Calculated properties

We ran r2SCAN meta-GGA on orthorhombic ordered ZnTe0.75S0.25 (Pmn2_1, #31) and found that its E_f is -0.64 eV per atom.
We ran r2SCAN meta-GGA on a (120)-oriented surface of orthorhombic AgCu2AsS4 (Pmn2_1, #31) and found that its γ_surf is 0.33 J/m2.